CaSO4 (space group P6222)
functional: r²SCAN
main Raman peak position: 1021 cm⁻¹
area percentage of the strongest Raman peak: 49
absolute Raman efficiency of the dominant peak: 68 ×10⁻⁹ per cm per sr
total Raman efficiency S_tot: 140 ×10⁻⁹ per cm per sr
average electronic contribution to the dielectric constant: 2.34
experiment: CaSO4 (anhydrite, Cmcm): electronic permittivity = 2.5 (polycrystal, at optical frequencies)

pyroxene-type BiGaO3
functional: r²SCAN
main Raman peak position: 124 cm⁻¹
area percentage of the strongest Raman peak: 45
absolute Raman efficiency of the dominant peak: 450 ×10⁻⁹ per cm per sr
total Raman efficiency S_tot: 1000 ×10⁻⁹ per cm per sr
average electronic contribution to the dielectric constant: 4.77

LaAlO3 (space group Imma)
functional: r²SCAN
main Raman peak position: 140 cm⁻¹
area percentage of the strongest Raman peak: 50
absolute Raman efficiency of the dominant peak: 72 ×10⁻⁹ per cm per sr
total Raman efficiency S_tot: 140 ×10⁻⁹ per cm per sr
average electronic contribution to the dielectric constant: 4.40
experiment: LaAlO3 (phase not stated): electronic permittivity = 4

GaAl7O12 (space group R-3)
functional: r²SCAN
main Raman peak position: 758 cm⁻¹
area percentage of the strongest Raman peak: 24
absolute Raman efficiency of the dominant peak: 4.4 ×10⁻⁹ per cm per sr
total Raman efficiency S_tot: 18 ×10⁻⁹ per cm per sr
average electronic contribution to the dielectric constant: 3.16

KAs (space group P212121)
functional: r2SCAN+rVV10 and r2SCAN
main Raman peak position: 122 cm⁻¹
area percentage of the strongest Raman peak: 13
absolute Raman efficiency of the dominant peak: 340 ×10⁻⁹ per cm per sr
total Raman efficiency S_tot: 2700 ×10⁻⁹ per cm per sr
average electronic contribution to the dielectric constant: 6.52

BaS3O9 (space group P21)
functional: r²SCAN
main Raman peak position: 153 cm⁻¹
area percentage of the strongest Raman peak: 17
absolute Raman efficiency of the dominant peak: 81 ×10⁻⁹ per cm per sr
total Raman efficiency S_tot: 490 ×10⁻⁹ per cm per sr
average electronic contribution to the dielectric constant: 2.44

AlWO4 (space group C2/m)
functional: r2SCAN+U and r2SCAN
main Raman peak position: 256 cm⁻¹
area percentage of the strongest Raman peak: 29
absolute Raman efficiency of the dominant peak: 640 ×10⁻⁹ per cm per sr
total Raman efficiency S_tot: 2200 ×10⁻⁹ per cm per sr
average electronic contribution to the dielectric constant: 5.32

VIrGe (space group F-43m)
functional: r²SCAN
main Raman peak position: 219 cm⁻¹
area percentage of the strongest Raman peak: 52
absolute Raman efficiency of the dominant peak: 8000 ×10⁻⁹ per cm per sr
total Raman efficiency S_tot: 15000 ×10⁻⁹ per cm per sr
average electronic contribution to the dielectric constant: 25.39

BaLu2O4 (space group Pnma)
functional: r²SCAN
main Raman peak position: 293 cm⁻¹
area percentage of the strongest Raman peak: 13
absolute Raman efficiency of the dominant peak: 22 ×10⁻⁹ per cm per sr
total Raman efficiency S_tot: 170 ×10⁻⁹ per cm per sr
average electronic contribution to the dielectric constant: 4.10

SNAS (Sr3Al3NbSi2O14)
functional: r²SCAN
main Raman peak position: 551 cm⁻¹
area percentage of the strongest Raman peak: 20
absolute Raman efficiency of the dominant peak: 31 ×10⁻⁹ per cm per sr
total Raman efficiency S_tot: 150 ×10⁻⁹ per cm per sr
average electronic contribution to the dielectric constant: 3.11

BaGe6N8 (space group Imm2)
functional: r²SCAN
main Raman peak position: 593 cm⁻¹
area percentage of the strongest Raman peak: 21
absolute Raman efficiency of the dominant peak: 130 ×10⁻⁹ per cm per sr
total Raman efficiency S_tot: 610 ×10⁻⁹ per cm per sr
average electronic contribution to the dielectric constant: 5.12

Zn4P6ON12 (space group I-43m)
functional: r²SCAN
main Raman peak position: 761 cm⁻¹
area percentage of the strongest Raman peak: 57
absolute Raman efficiency of the dominant peak: 96 ×10⁻⁹ per cm per sr
total Raman efficiency S_tot: 170 ×10⁻⁹ per cm per sr
average electronic contribution to the dielectric constant: 4.14

CsMoO3(IO3) (space group Pna21)
functional: r²SCAN
main Raman peak position: 945 cm⁻¹
area percentage of the strongest Raman peak: 10
absolute Raman efficiency of the dominant peak: 520 ×10⁻⁹ per cm per sr
total Raman efficiency S_tot: 5300 ×10⁻⁹ per cm per sr
average electronic contribution to the dielectric constant: 3.78

Hf2ZrNi4Sb4 (space group I-42m)
functional: r²SCAN
main Raman peak position: 215 cm⁻¹
area percentage of the strongest Raman peak: 38
absolute Raman efficiency of the dominant peak: 3100 ×10⁻⁹ per cm per sr
total Raman efficiency S_tot: 8100 ×10⁻⁹ per cm per sr
average electronic contribution to the dielectric constant: 17.59

C7H3N2NaO6 (space group P3121)
functional: r2SCAN+rVV10 and r2SCAN
main Raman peak position: 68 cm⁻¹
area percentage of the strongest Raman peak: 18
absolute Raman efficiency of the dominant peak: 240 ×10⁻⁹ per cm per sr
total Raman efficiency S_tot: 1300 ×10⁻⁹ per cm per sr
average electronic contribution to the dielectric constant: 2.80

apatite-type Sr5V3O12Cl
functional: r²SCAN
main Raman peak position: 874 cm⁻¹
area percentage of the strongest Raman peak: 26
absolute Raman efficiency of the dominant peak: 130 ×10⁻⁹ per cm per sr
total Raman efficiency S_tot: 520 ×10⁻⁹ per cm per sr
average electronic contribution to the dielectric constant: 3.33

perovskite SrSnO3 (space group Pnma)
functional: r²SCAN
main Raman peak position: 234 cm⁻¹
area percentage of the strongest Raman peak: 32
absolute Raman efficiency of the dominant peak: 43 ×10⁻⁹ per cm per sr
total Raman efficiency S_tot: 140 ×10⁻⁹ per cm per sr
average electronic contribution to the dielectric constant: 3.98

GaHfSbO6 (space group P42nm)
functional: r²SCAN
main Raman peak position: 790 cm⁻¹
area percentage of the strongest Raman peak: 19
absolute Raman efficiency of the dominant peak: 62 ×10⁻⁹ per cm per sr
total Raman efficiency S_tot: 330 ×10⁻⁹ per cm per sr
average electronic contribution to the dielectric constant: 4.16

Heusler ScPd2In
functional: r²SCAN
main Raman peak position: 93 cm⁻¹

SrTiGe2O7 (space group C2)
functional: r²SCAN
main Raman peak position: 535 cm⁻¹
area percentage of the strongest Raman peak: 14
absolute Raman efficiency of the dominant peak: 93 ×10⁻⁹ per cm per sr
total Raman efficiency S_tot: 680 ×10⁻⁹ per cm per sr
average electronic contribution to the dielectric constant: 3.94

Cs3Ga2F9 (space group P63/mmc)
functional: r²SCAN
main Raman peak position: 573 cm⁻¹
area percentage of the strongest Raman peak: 36
absolute Raman efficiency of the dominant peak: 19 ×10⁻⁹ per cm per sr
total Raman efficiency S_tot: 52 ×10⁻⁹ per cm per sr
average electronic contribution to the dielectric constant: 2.20

ZnBeTe2 (space group Pmn21)
functional: r2SCAN+rVV10 and r2SCAN
main Raman peak position: 134 cm⁻¹
area percentage of the strongest Raman peak: 54
absolute Raman efficiency of the dominant peak: 630 ×10⁻⁹ per cm per sr
total Raman efficiency S_tot: 1200 ×10⁻⁹ per cm per sr
average electronic contribution to the dielectric constant: 7.29

C6H12Cl2GeSe2 (space group Cmc21)
functional: r2SCAN+rVV10 and r2SCAN
main Raman peak position: 144 cm⁻¹
area percentage of the strongest Raman peak: 32
absolute Raman efficiency of the dominant peak: 2000 ×10⁻⁹ per cm per sr
total Raman efficiency S_tot: 6300 ×10⁻⁹ per cm per sr
average electronic contribution to the dielectric constant: 3.68

α-La2W2O9
functional: r²SCAN
main Raman peak position: 885 cm⁻¹
area percentage of the strongest Raman peak: 24
absolute Raman efficiency of the dominant peak: 410 ×10⁻⁹ per cm per sr
total Raman efficiency S_tot: 1700 ×10⁻⁹ per cm per sr
average electronic contribution to the dielectric constant: 4.54

half-Heusler ScNiSb (space group F-43m)
functional: r²SCAN
main Raman peak position: 200 cm⁻¹
area percentage of the strongest Raman peak: 62
absolute Raman efficiency of the dominant peak: 3500 ×10⁻⁹ per cm per sr
total Raman efficiency S_tot: 5700 ×10⁻⁹ per cm per sr
average electronic contribution to the dielectric constant: 16.59

TiSn3O8 (space group Immm)
functional: r²SCAN
main Raman peak position: 605 cm⁻¹
area percentage of the strongest Raman peak: 29
absolute Raman efficiency of the dominant peak: 130 ×10⁻⁹ per cm per sr
total Raman efficiency S_tot: 440 ×10⁻⁹ per cm per sr
average electronic contribution to the dielectric constant: 4.66

In4AsP3 (space group P-43m)
functional: r2SCAN+rVV10 and r2SCAN
main Raman peak position: 301 cm⁻¹
area percentage of the strongest Raman peak: 53
absolute Raman efficiency of the dominant peak: 1300 ×10⁻⁹ per cm per sr
total Raman efficiency S_tot: 2500 ×10⁻⁹ per cm per sr
average electronic contribution to the dielectric constant: 10.25

La5AgS8 (space group I-4)
functional: r²SCAN
main Raman peak position: 241 cm⁻¹
area percentage of the strongest Raman peak: 18
absolute Raman efficiency of the dominant peak: 290 ×10⁻⁹ per cm per sr
total Raman efficiency S_tot: 1600 ×10⁻⁹ per cm per sr
average electronic contribution to the dielectric constant: 7.36

InBF4 (space group Pmn21)
functional: r²SCAN
main Raman peak position: 764 cm⁻¹
area percentage of the strongest Raman peak: 35
absolute Raman efficiency of the dominant peak: 17 ×10⁻⁹ per cm per sr
total Raman efficiency S_tot: 49 ×10⁻⁹ per cm per sr
average electronic contribution to the dielectric constant: 2.36

VBO4 (space group I-4)
functional: r²SCAN
main Raman peak position: 1068 cm⁻¹
area percentage of the strongest Raman peak: 51
absolute Raman efficiency of the dominant peak: 590 ×10⁻⁹ per cm per sr
total Raman efficiency S_tot: 1200 ×10⁻⁹ per cm per sr
average electronic contribution to the dielectric constant: 3.43

ZnGa2Se2S2 (space group C2)
functional: r²SCAN
main Raman peak position: 137 cm⁻¹
area percentage of the strongest Raman peak: 27
absolute Raman efficiency of the dominant peak: 820 ×10⁻⁹ per cm per sr
total Raman efficiency S_tot: 3000 ×10⁻⁹ per cm per sr
average electronic contribution to the dielectric constant: 6.11

CdZn4Se5 (space group R3m)
functional: r²SCAN
main Raman peak position: 240 cm⁻¹
area percentage of the strongest Raman peak: 32
absolute Raman efficiency of the dominant peak: 65 ×10⁻⁹ per cm per sr
total Raman efficiency S_tot: 200 ×10⁻⁹ per cm per sr
average electronic contribution to the dielectric constant: 6.50